formula, space group, case, theory, result
Cu₂TeSe, P6̄m2, -, MACE-MPA-0 (machine-learned potential), E_form -0.06 eV/atom
bismuth antimonide, R3m, +4.5% strain applied along the [0001] axis, DFT-LDA, average lateral strain -1.055 %